{"formula": "elementary step CHC* + * → C2* + H* on tetragonal MoSi2(112) with Si termination", "xc": "RPBE//rev-vdW-DF2", "activation energy from the adsorbed reactant [eV]": 2.11}
{"formula": "H_i in a-Ga-Zn-O (Ga:Zn = 1:2)", "case": "156-atom sample no. 3", "xc": "HSE06 (relaxed in HSE06) + transition-state theory with r²SCAN prefactors", "remark": "a learned potential made the glass; the activation energy is too high, to judge by measurements", "activation energy Ea for diffusion of the defect with charge +1 between 100 and 400 °C [eV]": 1.36, "log10 of the Arrhenius prefactor of the diffusivity in cm²/s for charge +1 between 100 and 400 °C": -0.4}
{"formula": "InGaZnO4 (amorphous, quench rate = 3 K/ps)", "case": "Zn atom (bonded to 4 O; to 5 O without the defect; 2.32 Å from the defect) at an O vacancy (charge 0; the missing O was bonded to 1 In, 1 Ga and 2 Zn; nearest metals Zn at 1.7 Å, Ga at 1.8 Å, Zn at 2.3 Å, In at 2.4 Å and Zn at 2.9 Å)", "xc": "HSE06 on r²SCAN geometries", "remark": "such values missed their lab check; a learned potential made the glass", "C_Q(⁶⁷Zn) [MHz]": 20.5}
{"formula": "iridium monosilicide", "sg": "Pnma, orthorhombic", "case": "free-standing [010] NW (diameter 0.58 nm), 6 atoms per repeat, as Ir3Si3", "xc": "PBEsol on rescaled r²SCAN geometries", "remark": "not checked against measurements", "E − E_bulk per atom at 0 K [eV/atom]": 1.478, "excess energy normalized by the nominal surface area at 0 K [J/m^2]": 2.42}
{"formula": "single gas-phase pair of neutral He and Mg atoms", "case": "lowest electronic state found, relative to the separate atoms", "xc": "scalar-relativistic Hartree-Fock", "remark": "not checked against measurements", "two-body interaction energy at 0.05 Å separation [eV]": 5044.1, "two-body interaction energy at 0.07 Å separation [eV]": 3250.5, "two-body interaction energy at 0.1 Å separation [eV]": 1967.8, "two-body interaction energy at 0.125 Å separation [eV]": 1396.8, "two-body interaction energy at 0.15 Å separation [eV]": 1032.6, "two-body interaction energy at 0.2 Å separation [eV]": 612.8}
{"formula": "amorphous InGaO_x (In/Ga = 1/1)", "case": "defect-free", "xc": "r²SCAN ΔSCF", "remark": "such values missed their lab check; a learned potential made the glass", "change in the mean binding-energy difference O 1s less Ga 2p (relative to crystalline β-Ga2O3, mean over 4 quenched samples) [eV]": -0.29, "change in the mean binding-energy difference O 1s less Ga 2p (relative to crystalline β-Ga2O3, lowest of 4 quenched samples) [eV]": -0.37, "change in the mean binding-energy difference O 1s less Ga 2p (relative to crystalline β-Ga2O3, highest of 4 quenched samples) [eV]": -0.18, "sample-to-sample variation (1σ) of the shift in the average O 1s minus Ga 2p binding-energy separation for 4 quenched samples [eV]": 0.09, "change in the mean binding-energy difference O 1s less In 3d (relative to crystalline In2O3, mean over 4 quenched samples) [eV]": 0.05, "change in the mean binding-energy difference O 1s less In 3d (relative to crystalline In2O3, lowest of 4 quenched samples) [eV]": 0.01}
{"formula": "diamond cubic Si", "sg": "Fd-3m", "case": "As on Si's site next to Se on Si's site, net spin 0 μB at charge +1 and 1 μB at charge 0", "xc": "HISS", "remark": "such barriers missed their lab check, and real ones can be far lower", "Marcus barrier height for electron trapping at the defect with charge +1 [eV]": 0.06}
{"formula": "the gas-phase dissociative ionization e⁻ + ZrF2(OH)2 → ZrF(OH)2 + F⁺ + 2 e⁻", "xc": "ωB97M-V//ωB97X-D3(BJ)", "remark": "not checked against measurements", "reaction threshold energy from thermochemistry at 0 K [eV]": 24.13}
{"formula": "monoclinic arsenic triselenide", "sg": "P21/c, monoclinic", "case": "interstitial molybdenum atom, with the pure elements as reservoirs", "xc": "rev-vdW-DF2 with HSE06 band edges", "remark": "a lower state may be missing; not checked against measurements", "ΔHf (EF = E_VBM + Eg/2) [eV]": 1.14, "most stable charge state with the Fermi level at midgap [e]": 0.00}
{"formula": "gas-phase reaction WCl5(OH2) → WCl5 + H2O", "xc": "CCSD(T)//PBE0-D3(BJ)", "remark": "spin-orbit coupling is treated only roughly", "bond dissociation energy at 298 K (as an enthalpy) [kJ mol⁻¹]": 57.7}
{"formula": "fcc Cu(100) with one adsorbed Cl atom per cell", "case": "102 Å² surface cell", "xc": "DFT (r2SCAN)", "average Cu–Cl bond length between deposited atoms and the substrate [Å]": 2.46}
{"formula": "α-cristobalite SiO2 (101) with silanol number αOH = 4.9 nm⁻² (single silanols)", "case": "surface O atom (bonded to H, and to C of the adsorbate; accepting an H bond from O, donating an H bond to O; 1.3 Å above the adsorbate-free surface's top heavy atom) beside reacted butanal (turned into C4H9O2 (with OH from the slab, on Si)), coverage 0.61 per nm²", "xc": "r²SCAN+rVV10", "remark": "other products may be lower", "oxygen–hydrogen bond length [Å]": 0.97, "bond length between surface O and adsorbate C [Å]": 1.41, "H···O distance of the donated hydrogen bond [Å]": 1.99, "hydrogen-bond distance to the H of the donor O–H group [Å]": 1.94}
{"formula": "PtSi growth on Si-terminated PtSi(011) (unit cell with b < a < c) by thermal ALD with Pt(CH3)2(CO)2 dosed first and Si3H8 second", "case": "doses: 10 Pa for 2 s then 100 Pa for 10 s, with 5 s purges", "xc": "a mean-field microkinetic model on rev-vdW-DF2 (worse than guessing on published processes)", "remark": "this model missed its lab check; growth from the precursor alone may be false; the model has no sink for the precursor's carbon, so any that stays limits growth; saturation is unsure, as dense layers rebuild the surface; no growth of PtSi, with solid SiC favoured; that may be false, as this functional puts deposition too far uphill; not yet steady", "net Pt growth per cycle at 100 °C [atoms/nm²]": 0.00, "net Si growth per cycle at 100 °C [atoms/nm²]": 0.00}
{"formula": "reaction C2* → 2 C* on Al-terminated γ-TiAl(110)", "xc": "r²SCAN+rVV10//rev-vdW-DF2", "remark": "not checked against measurements; the slab's lower magnetic state isn't used", "reaction energy at infinite separation of the adsorbed species [eV]": -0.57}
{"formula": "*Mo(NH)(CO)4 → *Mo(CO)4 + *NH on β-Mo2N(001) (Mo/N-terminated)", "xc": "harmonic transition-state theory on RPBE//rev-vdW-DF2", "remark": "a bond is so stretched that an adsorbate may be little more than its pieces; a ligand is bound by another atom than usual", "log10 of the site-normalized backward rate constant in s⁻¹ at unit coverages, 300 °C": 8.9}
{"formula": "adsorbate-free Ru(0001) surface", "case": "ordered monolayer of the carboxylic acid C3H6O2 (R-COOH → RCOO* + ½ H2, R = ethyl), 5.29 molecules per nm², 1 per cell", "xc": "BEEF-vdW on rev-vdW-DF2 geometries", "remark": "not checked against measurements", "average reaction energy per adsorbate (uncoated surface and gas as reference, negative = favourable) [eV]": -1.07, "work function of the bare surface [eV]": 5.23}